First-principles data

optB88-vdW//rev-vdW-DF2 gives Ir(cyclo[C(CHCH3)CHCHCHCH]) adsorbed on Al/Ir-terminated IrAl(110) (remark: the same calculation in rev-vdW-DF2 missed its lab check) a formation energy (against Ir(s), CH4(g) and H2(g)) of 6.91 eV.
HISS gives amorphous indium gallium zinc oxide (In:Ga:Zn = 1:3:2 in atomic ratio) with interstitial fluorine (at a site where it rests at charge -1 as a fluoride ion, with F bonded to Ga at 1.98 Å, In at 2.37 Å, Fermi level at the conduction band minimum, against ½F2) (remark: a learned potential made the glass; not checked against measurements; one site in one model) a formation energy (charge -1) of -3.54 eV.